harmonic transition-state theory on rev-vdW-DF2 gives the reaction H2O2* → 2 OH* on Rh(111) precovered with 9.9 CO per nm² (1.01 nm² cell) (remark: this method missed its lab check on clean surfaces' barriers; any barrier to entering the layer is left out) a decadic logarithm of the reactive sticking coefficient at 300 °C in the absence of blocking by the layer of -0.3. r2SCAN+rVV10 gives the reaction Si-O + HCl → Si-Cl + H-O of one molecule with one Si-O bond in densified amorphous SiO2 (at one 1.62 Å bond picked as typical, with the attacked Si bonded to 4 O, and the leaving O to 2 Si at an angle of 137° to the bond) (remark: barely checked against measurements; the glass is a bond-switching model; probably about 0.2 eV too low, to judge by coupled cluster on molecules; the highest of 2 saddles) a TS energy (relative to the isolated molecule and bare glass) of 2.58 eV and an E_TS − E(lowest state of the molecule beside the bond) of 1.26 eV. r2SCAN gives P on Si's site next to a vacancy of O in ZrSiO4 (I41/amd) (charge +1, atom: O with 1 P at 1.60 Å and 2 Zr at 2.28 Å, 1.6 Å from the defect) a ground-state q_Bader(O) of -1.47 e and an O Bader charge variation ΔQ with respect to the perfect lattice of 0.01 e. HSE06 predicts that the (Nb_{Zr} + Ge_{Zr}) complex in monoclinic ZrO2 (No. 14) (charge -2, spin 1/2, about C1 symmetry, nucleus: Ge with 3 O at 1.95 to 2.02 Å, part of the defect, 3.09 Å from the atom with the most spin) (remark: the isotropic part lacks core polarization) has a smallest-magnitude principal value of the ⁷³Ge hyperfine tensor of 3.80 MHz, an intermediate-magnitude principal value of the ⁷³Ge hyperfine tensor of 4.63 MHz and a principal ⁷³Ge HFCC of greatest magnitude of 4.77 MHz.